First-principles data

DFT (PBEsol) predicts that ordered W₀.₅Mo₀.₅ (space group Cmmm, no. 65) (+1.5% shear deformation between [100] and [001]) has an electronic density of states near the Fermi level (within about 0.2 eV) of 0.542 states/eV per atom, a strain energy E_s of 1.384 meV/atom and a shear component of the stress tensor of 1.942 GPa.